{"formula": "pristine rutile TiO₂(110) after substitution of 2 Br for each of 1.7 O/nm²", "case": "in-plane supercell area: 1.15 nm2", "xc": "r2SCAN+rVV10", "remark": "a rebuilt layer, which a real surface needn't reach; sensitive to the slab's thickness", "mean net atomic charge (Bader) of added Br with 1 Ti neighbors [e]": -0.45, "d(Br-Ti), mean for added Br bonded to 1 Ti [Å]": 2.362}
{"formula": "initially bare Si(100), with buckled dimers (p(2×2)), after adsorbing 10.2 Br per nm²", "case": "1.18 nm² cell", "xc": "r2SCAN+rVV10", "remark": "a rebuilt layer, which a real surface needn't reach", "mean net atomic charge (Bader) of added Br with 1 Si neighbors [e]": -0.67, "d(Br-Si), mean for added Br bonded to 1 Si [Å]": 2.227}
{"formula": "fluorinated monoclinic HfO2(001), with 7.6 bridging F per nm², after adsorbing 3.8 HF per nm²", "case": "1.05 nm² cell", "xc": "r2SCAN+rVV10", "remark": "the starting surface has a lower form", "mean net atomic charge (Bader) of added F with 1 Hf neighbors [e]": -0.72, "d(F-Hf), mean for added F bonded to 1 Hf [Å]": 1.938}
{"formula": "hydroxylated α-quartz SiO₂(0001) with 9.7 geminal silanols per nm², after adsorption of 1.4 HF per nm²", "case": "in-plane supercell area: 1.44 nm2", "xc": "r2SCAN+rVV10", "mean net atomic charge (Bader) of added F with 1 Si neighbors [e]": -0.87, "d(F-Si), mean for added F bonded to 1 Si [Å]": 1.582}
{"formula": "initially bare Ge(100), with buckled dimers (p(2×2)), after adsorbing 4.7 F per nm²", "case": "1.28 nm² cell", "xc": "r2SCAN+rVV10", "mean net atomic charge (Bader) of added F with 1 Ge neighbors [e]": -0.70, "d(F-Ge), mean for added F bonded to 1 Ge [Å]": 1.740}